Calculated properties

[binary-encounter-Bethe (BEB) theory on G0W0 levels//ωB97X-D3(BJ)] gaseous CH2Cl2, name: dichloromethane (remark: not checked against measurements): electron energy at the ionization cross section maximum = 70 eV
[transition-state theory on r²SCAN+rVV10] amorphous phase of GeO2, reaction Ge-O + NH3 → Ge-NH2 + H-O of one molecule with one Ge-O bond, at a typical Ge–O–Ge linkage of 113°, breaking bond 1.77 Å, target Ge bonded to 4 O, leaving O to 2 Ge (remark: not checked against measurements; a learned potential made the glass; other bonds change too; may be several orders of magnitude too high; includes the molecule's move from another atom, where it may react more easily; the attacked bond doesn't fully break; no tunnelling or back reaction): log₁₀ k (k in s⁻¹, from the reactant complex, 25 °C) = -22.0
[HISS] beta-Si3N4 (space group P6_3/m, hexagonal), H_i-Vac_N associate, N sublattice position coordinated by 3 Si atoms, mean separation 1.73 Å, total spin magnetization 0 μB (charge state +2), 1 μB (charge state +1) (remark: one charge is never the lowest (negative U)): generalized coordinate change ΔQ, charge states +2/+1 = 3.00 amu^½ Å, ΔR_max between charge states +2 and +1 = 0.66 Å
[HSE06 ΔSCF on r²SCAN geometries] GaAs, S_As-Be_Ga associate, charge 0, atom: Be with 1 S at 2.29 Å and 3 As at 2.30 Å, part of the defect (remark: such values missed their lab check, which had only other elements; one k-point can split like atoms by about 0.3 eV): Be 1s XPS chemical shift vs. Be on the Ga site (q = -1) = 0.86 eV
[r2SCAN] amorphous gallium-zinc oxide (5:1 Ga:Zn), O atom (bonded to 2 Ga and 1 Zn; 2.76 Å from the defect) at an O vacancy (charge 0; the missing O was bonded to 3 Ga; nearest metals Ga at 1.5 Å, Ga at 1.6 Å, Ga at 2.2 Å, Ga at 3.1 Å and Zn at 3.5 Å) (remark: such values missed their lab check; a learned potential made the glass): ¹⁷O quadrupolar coupling constant C_Q = 5.19 MHz, EFG asymmetry parameter η = 0.28
[optB88-vdW//rev-vdW-DF2] SiF4 adsorbed on the silicon-terminated (112) face of tetragonal WSi2 already carrying 14.5 silicon adatoms per square nanometer, slab area 1.24 × 10⁻¹⁴ cm² per cell (remark: the same calculation in rev-vdW-DF2 missed its lab check on clean surfaces; an adsorbed state may be short-lived; the search may have missed a lower arrangement of the layer): binding energy to the surface (negative if bound) = -0.34 eV, adsorption energy difference from the bare surface (positive if weaker) = -0.05 eV
[r²SCAN + Landauer transport] fcc Cu Σ13 (431)[-111] symmetric tilt GB with Ru at the boundary, sitting substitutionally on Cu positions, solute excess counted as 3.07 solute atoms per nm² (remark: this method missed its lab check on pure metals' clean boundaries; may not be converged): increase in resistance-area product over the clean boundary = 0.526 fΩ m², resistance-area product = 0.667 fΩ m², average electron reflection coefficient = 43.5 %, Landauer conductance per unit area = 0.6524 ×10¹⁵ S/m²
[HISS] β-Ga2O3 (space group C2/m), Be on Ga's site next to a vacancy of O, on the Ga site with 4 O neighbours at a mean 1.84 Å and the O site with 3 Ga neighbours at a mean 1.91 Å, net spin 1 μB at charge 0 and 0 μB at charge -1, in a metastable form at charge -1 (remark: one charge is never the lowest (negative U); from an extrapolated curve; such barriers missed their lab check, and real ones can be far lower): Marcus barrier for electron capture in charge state 0 = 0.12 eV
[LAK with a full core hole on r²SCAN geometries] amorphous In-Zn oxide (In:Zn = 2:1), O atom (of a hydroxyl; neighbours In at 2.19 Å (which has 6 O), In at 2.22 Å (6 O), In at 2.25 Å (6 O); H at 1.012 Å; 1.01 Å from the defect) at interstitial H (charge +1; as a hydroxyl; nearest metals In at 2.6 Å, In at 2.7 Å, In at 2.8 Å, In at 2.9 Å and In at 3.0 Å) (remark: such values missed their lab check; a learned potential made the glass): O K-edge absorption onset shift relative to the same atom without the defect = 1.73 eV, ΔE_centroid (O K-edge XAS, relative to the same atom without the defect) = 1.40 eV
[r²SCAN+rVV10] sphalerite-type Al0.75Sc0.25N with Mg and Zr occupying 8.33% and 8.33% of the cation sublattice, respectively, zero stress, one Al28Sc12Zr4Mg4N48 special quasirandom structure (SQS): cell volume divided by the number of cation sites = 23.85 Å^3
[binary-encounter-Bethe (BEB) theory on G0W0 levels//ωB97X-D3(BJ)] gaseous TaCl2Br2, name: dibromodichlorotantalum (remark: not checked against measurements): maximum total ionisation cross section by electron impact = 19.9 Å², electron energy at the ionization cross section maximum = 64 eV
[r2SCAN] YAG (Al5Y3O12) (space group Ia-3d, cubic), Ag_Y defect: Bader charge on Ag for defect charge state q = +2 = 1.26 e, Bader charge on Ag for defect charge state q = -1 = 0.99 e, Bader charge on Ag for defect charge state q = -2 = 0.63 e